Simulation summary

HSE06@PBE gives a sheet of BiSb3Se3Te3 (remark: doubtful) a VBM depth below vacuum of 5.69 eV.